## P4/mmm TiAlN2(001) [rock salt (100)] on P-4m2 AlGaAs2(001) [zincblende (100)]
r2SCAN+rVV10 with HSE06 band edges results
remark: this method failed a lab check: a barrier's change between two metals on one substrate
barrier height ΦBn: 0.742 eV
barrier height ΦBp: 1.01 eV

## P-3m1 Sc₂C (0001)/P2₁/c As₂Se₃ (010)
r2SCAN+rVV10 with HSE06 band edges results
remark: this method failed a lab check: a barrier's change between two metals on one substrate
barrier height ΦBn: 0.936 eV
barrier height ΦBp: 1.03 eV

## a-Al₀.₈Ge₀.₂O₁.₆ gate dielectric on GaN
r2SCAN with hybrid band edges results
remark: a learned potential made the glass; this method failed a lab check: barrier for electrons
conduction band discontinuity (Al₀.₈Ge₀.₂O₁.₆ minus GaN): 2.36 eV

## Pm-3m NiAl (110)/P-3m1 BaMg₂P₂ (10-11)
r2SCAN+rVV10 with HSE06 band edges results
remark: this method failed a lab check: a barrier's change between two metals on one substrate
barrier height ΦBn: 0.307 eV
barrier height ΦBp: 1.45 eV

## I4/mmm Mn₂Au (001)/P-42₁m BaSe₃ (001)
r2SCAN+rVV10 with HSE06 band edges results
remark: this method failed a lab check: a barrier's change between two metals on one substrate
barrier height ΦBn: 0.684 eV
barrier height ΦBp: 1.17 eV

## P4/mcc TaTe₄ (100)/Pnma SrZnO₂ (101)
r2SCAN+rVV10 with HSE06 band edges results
remark: this method failed a lab check: a barrier's change between two metals on one substrate
barrier height ΦBn: 2.83 eV
barrier height ΦBp: 1.03 eV

## P6₃/mmc Ho (10-10)/P-1 CaGe₂O₅ (10-1), lattice match 3
r2SCAN+rVV10 with HSE06 band edges results
remark: this method failed a lab check: a barrier's change between two metals on one substrate; 4f levels left out
barrier height ΦBn: 0.819 eV
barrier height ΦBp: 3.85 eV

## La/Si (111) Schottky contact
r2SCAN with HSE06 band edges results
barrier height ΦBn: 0.128 eV
barrier height ΦBp: 0.991 eV
experiment: La on Si: Schottky barrier for electrons = 0.4 eV (n-type), Schottky barrier for holes = 0.7 eV (p-type)

## monolayer phosphorene on Ag(100)
r2SCAN+rVV10 with HSE06 band edges results
remark: this method failed a lab check: a barrier's change between two contacts, against spectra
barrier height ΦBn: 0.342 eV
barrier height ΦBp: 1.17 eV

## Pm-3m SrTl (110)/P4/nmm BaZrN₂ (001)
r2SCAN+rVV10 with HSE06 band edges results
remark: this method failed a lab check: a barrier's change between two metals on one substrate
barrier height ΦBn: 0.575 eV
barrier height ΦBp: 1.41 eV

## P6₃/mmc Tc (10-11)/I4/m Ga₂Te₅ (101)
r2SCAN+rVV10 with HSE06 band edges results
remark: this method failed a lab check: a barrier's change between two metals on one substrate
barrier height ΦBn: 1.01 eV
barrier height ΦBp: 0.484 eV

## Fm-3m Al (111)/I4₁/a SrMoO₄ (112), lattice match 3
r2SCAN+rVV10 with HSE06 band edges results
remark: this method failed a lab check: a barrier's change between two metals on one substrate
barrier height ΦBn: 0.409 eV
barrier height ΦBp: 4.77 eV

## Pm-3m LaZn (110)/I-42d CuAlTe₂ (110)
r2SCAN+rVV10 with HSE06 band edges results
remark: this method failed a lab check: a barrier's change between two metals on one substrate
barrier height ΦBn: 1.05 eV
barrier height ΦBp: 1.06 eV

## Fm-3m Rh (100)/P-43m Cu₃VS₄ (100), lattice match 2
r2SCAN+rVV10 with HSE06 band edges results
remark: this method failed a lab check: a barrier's change between two metals on one substrate
barrier height ΦBn: 0.760 eV
barrier height ΦBp: 1.24 eV

## P6₃/mmc Mg (0001)/F-43m ScAuSn (100)
r2SCAN+rVV10 with HSE06 band edges results
remark: this method failed a lab check: a barrier's change between two metals on one substrate
barrier height ΦBn: 0.260 eV
barrier height ΦBp: -0.105 eV

## P4/mmm NbRu(110) on P63/mmc Na3As(0001)
r2SCAN+rVV10 with HSE06 band edges results
remark: this method failed a lab check: a barrier's change between two metals on one substrate
barrier height ΦBn: -0.613 eV
barrier height ΦBp: 1.33 eV

## ZrO₂ (−111) (baddeleyite structure)/TiN (001) interface
r2SCAN+rVV10 with HSE06 band edges results
barrier height ΦBn: 1.00 eV
experiment: TiN on ZrO2: Schottky barrier for electrons = 2 eV (film, in ZrO2/SrO/ZrO2 capacitor stack, approximate, internal photoemission)

## P6₃/mmc Er (10-10)/F-43m SiGe (110)
r2SCAN+rVV10 with HSE06 band edges results
remark: this method failed a lab check: a barrier's change between two metals on one substrate; 4f levels left out
barrier height ΦBn: 0.672 eV
barrier height ΦBp: 0.336 eV

## Im-3m V (110)/F-43m GaN (110)
r2SCAN+rVV10 with HSE06 band edges results
remark: this method failed a lab check: a barrier's change between two metals on one substrate
barrier height ΦBn: 0.526 eV
barrier height ΦBp: 2.48 eV

## NaF (001) (rock salt type)/Nb (110) interface
r2SCAN+rVV10 with HSE06 band edges results
barrier height ΦBn: 2.24 eV

## Fm-3m Au (100)/P4/nmm NdSF (001)
r2SCAN+rVV10 with HSE06 band edges results
remark: this method failed a lab check: a barrier's change between two metals on one substrate; 4f levels left out
barrier height ΦBn: 0.0610 eV
barrier height ΦBp: 1.99 eV

## Lu5Si3 on Si(111)
r2SCAN with HSE06 band edges results
barrier height ΦBn: 0.177 eV
barrier height ΦBp: 0.942 eV

## Fm-3m TaC (100)/C2/m In₂Si₂O₇ (010)
r2SCAN+rVV10 with HSE06 band edges results
remark: this method failed a lab check: a barrier's change between two metals on one substrate
barrier height ΦBn: 0.679 eV
barrier height ΦBp: 4.10 eV

## ML PdSe₂ on a NiAl (110) electrode
r2SCAN+rVV10 with HSE06 band edges results
remark: the sheet didn't stay whole; this method failed a lab check: a barrier's change between two contacts, against spectra
barrier height ΦBn: 1.00 eV
barrier height ΦBp: 1.24 eV

## P63/mmc C(0001) on R-3 MgPdF6(0001)
r2SCAN+rVV10 with HSE06 band edges results
remark: this method failed a lab check: a barrier's change between two metals on one substrate
barrier height ΦBn: 0.530 eV
barrier height ΦBp: 3.71 eV

## ML WS₂ on a Nb (100) electrode
r2SCAN+rVV10 with HSE06 band edges results
remark: the sheet didn't stay whole; this method failed a lab check: a barrier's change between two contacts, against spectra
barrier height ΦBn: 0.715 eV
barrier height ΦBp: 1.35 eV

## P-3m1 SiTe₂ (0001)/R-3m AgInO₂ (01-12)
r2SCAN+rVV10 with HSE06 band edges results
remark: this method failed a lab check: a barrier's change between two metals on one substrate
barrier height ΦBn: 0.636 eV
barrier height ΦBp: 0.981 eV

## Pm-3m TiIr3(100) on P63/mmc GaSe(0001)
r2SCAN+rVV10 with HSE06 band edges results
remark: this method failed a lab check: a barrier's change between two metals on one substrate
barrier height ΦBn: 0.664 eV
barrier height ΦBp: 1.13 eV

## a-Al₀.₅Zn₀.₅O₀.₇₆N₀.₃₃ gate dielectric on GaN
r2SCAN with hybrid band edges results
remark: a learned potential made the glass; this method failed a lab check: barrier for electrons
conduction band discontinuity (Al₀.₅Zn₀.₅O₀.₇₆N₀.₃₃ minus GaN): 0.739 eV

## a-Y₀.₆Al₀.₄O₁.₅ gate dielectric on 4H-SiC
r2SCAN with hybrid band edges results
remark: a learned potential made the glass; this method failed a lab check: barrier for electrons
conduction band discontinuity (Y₀.₆Al₀.₄O₁.₅ minus 4H-SiC): 0.759 eV

## VSi2 on Ge(001)
r2SCAN with HSE06 band edges results
barrier height ΦBn: 0.566 eV
barrier height ΦBp: 0.0865 eV

## Fm-3m Ag (100)/Fm-3m CaS (100), lattice match 2
r2SCAN+rVV10 with HSE06 band edges results
remark: this method failed a lab check: a barrier's change between two metals on one substrate
barrier height ΦBn: 0.993 eV
barrier height ΦBp: 2.40 eV